Computed values

1. K2MgCrF6 (space group I4/mmm, No. 139), under 2.5 GPa pressure: PBE maximum local spin moment 3.671 μ_B
2. SnGeSi2O8 (space group Cmm2): optB86b-vdW m_h* (harmonic average over directions) 1.395 m_0
3. ordered Ge0.125Si0.875 (space group R3, No. 146), -1.5% biaxial strain parallel to (0001): PBEsol cell volume per atom 18 Å3/atom
4. ordered Ga0.5In0.5YN2 (space group P2/m, No. 10): LDA formation energy -1.3 eV per atom